Computed values

When a Cr atom occupying a Mo lattice site (Cr_Mo) in MoP (P-6m2) is calculated with RPBE on r²SCAN geometries (remark: not checked against measurements), the solution energy (against bulk Cr and bulk Mo) is 0.56 eV.
We ran optB86b-vdW on r²SCAN geometries on Mn on Ru's site in RuSi (Pm-3m) (rich limits set by the pure elements or spontaneous vacancies, ignoring other compounds) (remark: not checked against measurements) and found that its solution energy (Ru-rich, Mn from bulk Mn) is -0.23 eV and its solution energy (Si-rich, Mn from bulk Mn) is -0.83 eV.
When In on Ru's site in RuTi (Pm-3m) is calculated with PBEsol on r²SCAN geometries (remark: not checked against measurements), the solution energy (against bulk In and bulk Ru) is 2.12 eV.
We ran r²SCAN+rVV10 on one Cl2 molecule in Si22C22O33H66 model of organosilicate glass (SiCOH) with a methyl-to-silicon ratio of 1 (at one cell's lowest site, centred 1.91 Å from the nearest atom of the undisturbed glass, closest contact Cl to H 2.68 Å) (remark: not checked against measurements; the glass is a bond-switching model; for the intact gas, which may also react with the glass) and found that its solution energy (from the free gas, negative if bound) is -0.43 eV and its zero-point correction to the solution energy is 0.02 eV.
When a Ti atom occupying a Si lattice site (Ti_Si) in IrSi (Pnma) (rich limits set by the pure elements or spontaneous vacancies, ignoring other compounds) is calculated with optB86b-vdW on r²SCAN geometries (remark: not checked against measurements), the solution energy (Ir-rich, Ti from bulk Ti) is -0.94 eV and the solution energy (Si-rich, Ti from bulk Ti) is 0.35 eV.
We ran r²SCAN+rVV10 on rescaled r²SCAN geometries on F bound to the C vacancy in TiC (Fm-3m) (F next to 6 Ti, including the vacancy's formation, F taken from F2 gas, removed C referred to the pure element) (remark: not checked against measurements) and found that its solution energy (without zero-point energy) is -3.83 eV and its solution energy (with zero-point energy from r2SCAN) is -3.81 eV.
We ran RPBE on r²SCAN geometries on an In atom occupying a N lattice site (In_N) in HfN (Fm-3m) (remark: not checked against measurements) and found that its solution energy (against bulk In and N2) is 10.24 eV.
We ran DFT-r2SCAN on Fe at an interstitial site (Fe_i) in V2AlC (P6_3/mmc) (remark: not checked against measurements) and found that its solution energy (against bulk Fe) is 3.12 eV.